First-principles data

r2SCAN gives Co₂Pt₂Cu₅ [Imm2] a spin polarization ratio near the Fermi energy of -53.70 %, a largest atomic spin magnetic moment of 2.056 μ_B and a ΔE_mix vs. I4/mmm Co₄Cu₅ and I4/mmm Pt₄Cu₅ of -45.34 meV/atom.
PBEsol predicts that CaZnOS(112̄0) [P6₃mc] (7.5 Å thick) has an IP of 5.2 eV.
PBEsol predicts that CsRbTlSb(100) [Imm2] (9.2 Å thick) has a specific surface energy of 0.2 J/m2.
AM05 gives Se substituting for F in RbH2OF [Pnma] (1 in 8) (remark: doubtful: it includes the strain energy of another functional's geometry) a substitution energy E_sub of 5.3 eV.
PBEsol predicts that Ga substituting for Zn (5-fold site) in Sr3Ag3Zn8 [C2/m] (1 in 16) has a density of electronic states g(E) within roughly 0.4 eV on either side of the Fermi level of 0.452 states/eV per atom.
r2SCAN predicts that BaIrGaO₆(112̄0) [P312] (7.8 Å thick) has a specific surface energy of 0.6 J/m2.
HSE06@PBE predicts that Cd₃SSeTe [Imm2] has a calculated lowest direct band-gap energy E_dir of 1.222 eV.
r2SCAN predicts that TaNbMnB₄(010) [Imm2] (4.8 Å thick) has a density of electronic states g(E) within roughly 0.2 eV on either side of the Fermi level of 0.375 states/eV per atom, a spin polarization ratio near the Fermi energy of 2.76 % and a largest atomic spin magnetic moment of 3.750 μ_B.